Simulation summary

DFT-PBEsol gives randomly placed Si vacancies in CoSi [P213] (12.0 per 100 lattice sites, or 24% of the Si sites, begun with parallel moments) a site-averaged absolute magnetic moment of 0.12 Bohr magnetons and a largest local magnetic moment magnitude of 1.30 Bohr magnetons.
DFT-PBEsol gives randomly placed interstitial H atoms in Co [P6₃/mmc] (concentration of 3.1 per 100 lattice sites, magnetic moments initialized parallel) a site-averaged absolute magnetic moment of 1.51 Bohr magnetons and a largest local magnetic moment magnitude of 1.62 Bohr magnetons.
r²SCAN on PBEsol geometries predicts that antisite disorder in Os2Al3 [I4/mmm] (long-range order parameter 0.75, where 1 is ordered and 0 random, begun with parallel moments) (remark: some moments ended antiparallel, which may not be the lowest order; this functional tends to overestimate metals' moments) has a site-averaged absolute magnetic moment of 0.02 Bohr magnetons and a largest local magnetic moment magnitude of 1.41 Bohr magnetons.